Task: estimate the r2SCAN on r2SCAN+rVV10 geometries result for a surface Hf atom (bonded to 6 O, and to O of the adsorbate; 1.8 Å below the adsorbate-free surface's top heavy atom; one of 2 alike) beside reacted BuPO3H2 (split into C4H10O3P (on Hf) and H (on O)) on hydroxylated m-HfO2(-111) slab with 2.3 singly coordinated and 2.3 bridge-bonded OH groups per nm² of surface (coverage 0.76 × 10¹⁴ cm⁻²) (remark: other products may be lower).
Answer: Q_Bader of Hf (ground state) 2.69 e and Bader atomic charge q(Hf) in the core-hole final state, hole charge counted 2.83 e